Simulation summary

- CdZnTeSe (R3m), temperature: 300, mass of: Zn, mass: 112.4: Boltzmann equation in r2SCAN+rVV10, with Zn's mass set to 112.4 relative coherence contribution to the lattice thermal conductivity at 300 K (BTE, r2SCAN, one element's mass changed) 1.24 %, r2SCAN BTE 4ph share of heat-carrying phonon scattering at T = 300 K with mass substitution on one element 22.5 %, phonon mean free path at 50% cumulative lattice thermal conductivity at 300 K (BTE, r2SCAN, one element's mass changed) 173.5 nm, κL along a at 300 K (BTE, r2SCAN, one element's mass modified) 7.01 W/m·K, b-axis lattice thermal conductivity at 300 K (BTE, r2SCAN) with the atomic mass of one element changed 7.01 W/m·K, c-axis lattice thermal conductivity at 300 K from the Boltzmann transport equation in r2SCAN with the atomic mass of one element altered 6.71 W/m·K
- MgInGaO₄ (R3m, no. 160): r2SCANh heat of formation -2.27 eV per atom
- (0001)-oriented Y₆OsO₁₂ surface (R3̄, no. 148): r2SCAN meta-GGA E_surf 0.87 J/m2
- (130)-oriented Sc₄GeSe₂ surface (Cmcm, no. 63): r2SCAN meta-GGA work function 3.45 eV
- Ga₂BiAs (I4̄2d, no. 122): r2SCAN+rVV10 mean free path above which phonons carry half of the heat at 300 K (Boltzmann transport, r²SCAN) 309.2 nm, Γ_4ph/Γ_total of heat-carrying phonons at 300 K (r2SCAN, BTE) 10.2 %
- Sr₂PdCu (P2₁/m, no. 11): r2SCAN meta-GGA heat of formation -0.35 eV per atom
- AgGa₂AsSe₂ (I4̄m2, no. 119): TASK calculated TASK lowest direct band gap minus fundamental band gap 0.00 eV
- Na₂ZnSiO₄ (sodium zinc orthosilicate) (Pc, no. 7), temperature: 600, bands: hse06, carriers: electrons, doping: 19: strained cells' levels (r2SCAN, without spin-orbit coupling) deformation potential Ξ of the conduction band 3.0 eV
- Mg₂Ge₂AsP₃ (C2, no. 5), temperature: 300: r2SCAN meta-GGA lattice contribution to the c-axis thermal conductivity at 300 K from Boltzmann transport theory at the r2SCAN level 17.61 W/m·K
- MgMo₂O₄ (Fd3̄m, no. 227): r2SCAN+U calculated smallest valence-to-conduction band separation at the same k-point 3.36 eV
- Cu2NiO4 (C2/c): r2SCAN+U V/N 9.7 Å³/atom
- Fe₂CoB₂ (P4/mbm, no. 127), j: 1.05, double counting: fixed, bands: r2scan, kelvin: 600: r2SCAN+DMFT at 600 K with J = 1.05 eV and a fixed double counting, paramagnetic, with an assumed rate for phonons DMFT resistivity in the paramagnetic state at 600 K 106 μΩ-cm
- (101̄2)-oriented Y₅MgIn₃ surface (P6₃/mcm, no. 193): r2SCAN meta-GGA E_surf 1.12 J/m2
- Ga₄SiSb₂Te (I4̄2m, no. 121): HSE06+D3 calculated smallest valence-to-conduction band separation at the same k-point 1.32 eV, calculated band gap with SOC 0.89 eV, mass per unit volume 5.36 g/cm^3, decomposition energy (negative if stable) 26 meV/atom
- LaGe (lanthanum monogermanide) (Cmcm, no. 63), temperature: 300: r2SCAN meta-GGA (remark: without scattering by electrons or spins; metallic, and in good metals electrons carry most of the heat; the lattice part leaves out scattering by electrons, so may be too high) κL along the highest-κ direction at 300 K (r2SCAN, BTE) 6.76 W/m·K, isotropic average of the lattice thermal conductivity tensor at 300 K without isotopic disorder (phonon Boltzmann equation, r2SCAN meta-GGA) 5.81 W/m·K, a-axis lattice thermal conductivity at 300 K (r2SCAN, phonon BTE) 6.76 W/m·K, κL along b at 300 K (r2SCAN, phonon BTE) 3.96 W/m·K, lattice contribution to the c-axis thermal conductivity at 300 K from Boltzmann transport theory at the r2SCAN level 6.05 W/m·K
- (311)-oriented CuZr₄S₈ surface (F4̄3m, no. 216): r2SCAN meta-GGA E_surf 0.67 J/m2
- ZnBeTe₂ (I4̄2d, no. 122): HSE06 hybrid DFT calculated electronic band gap 2.77 eV
- Sc2ReSi2 (C2/m): r2SCAN meta-GGA V/N 17.6 Å³/atom
- Mg₃V₂O₈ (magnesium orthovanadate) (R3̄m, no. 166): Boltzmann equation in the hybrid HSE06 relative coherence contribution to the lattice thermal conductivity at 300 K (BTE, HSE06) 7.14 %, HSE06 Boltzmann-transport lattice thermal conductivity anisotropy (highest/lowest direction) at 300 K 1.29, lowest directional lattice thermal conductivity at 300 K from the Boltzmann transport equation with HSE06 6.51 W/m·K, average phonon broadening relative to mode frequency at 300 K from the BTE with the HSE06 hybrid functional 1.88 %, orientationally averaged κph at T = 300 K from the BTE with HSE06 force constants 7.13 W/m·K, κl,avg (HSE06, T = 300 K, grain size 20 nm) 3.57 W/m·K
- CuCd₂GaTe₄ (I4̄2m, no. 121): r2SCAN+rVV10 a-axis lattice thermal conductivity at 300 K (r2SCAN, phonon BTE) 4.57 W/m·K, κL along b at 300 K (r2SCAN, phonon BTE) 4.57 W/m·K, lattice contribution to the c-axis thermal conductivity at 300 K from Boltzmann transport theory at the r2SCAN level 3.82 W/m·K, mean free path above which phonons carry half of the heat at 300 K (Boltzmann transport, r²SCAN) 95.9 nm, isotropic average of the lattice thermal conductivity tensor at 300 K without isotopic disorder (phonon Boltzmann equation, r2SCAN meta-GGA) 4.38 W/m·K, Γ_4ph/Γ_total of heat-carrying phonons at 300 K (r2SCAN, BTE) 18.5 %
- Lu2NS (P63/mmc): isotropic Eliashberg theory in PBEsol superconducting critical temperature Tc from the isotropic Eliashberg equations 0.1 K
- (010)-oriented Th₂Cu₂Sn surface (Cmmm, no. 65): r2SCAN meta-GGA work function 4.24 eV
- BiO(IO₃) (bismuth oxyiodate) (Pca2₁, no. 29): an optimally tuned hybrid with spin-orbit coupling calculated electronic band gap 3.75 eV; vs experiment: optical gap 3.17 eV (powder, indirect, hydrothermal 72 h, 52 nm crystallites, diffuse reflectance Tauc plot)
- GdGaO₃ (gadolinium orthogallate) (Pnma, no. 62): Boltzmann equation in r2SCAN r2SCAN BTE coherent share of κ_lat at 300 K 7.51 %, mean fractional phonon linewidth at T = 300 K from r²SCAN Boltzmann transport calculations 2.33 %